Simulation summary

[PBEsol] Cu (Fm-3m, no. 225), solute element Zn at the (111)-oriented free surface, unreconstructed, with the B step (close-packed, with a triangular microfacet), on the vicinal (332) surface with terraces 11.7 Å wide, one Zn per 7.6 Å of step, with Zn as an adatom on the terrace, in an fcc hollow (remark: not checked against measurements; on a coarse k-mesh): energy above its best site as an adatom on the terrace = 0.01 eV
[rev-vdW-DF2] decomposition of adsorbed SiH(CH3)3 to adsorbed SiH(CH3)2 and adsorbed CH3 on Ru(0001) with 9.8 preadsorbed O atoms per nm², 1.02 nm² cell (remark: this method missed its lab check on clean surfaces' barriers; the barrier may be too high, as the path starts above the reactants' lowest state; the layer rearranges into a higher form than its reference, and a lower one may exist; DFT didn't follow the whole path): activation barrier from the adsorbed reactant = 1.55 eV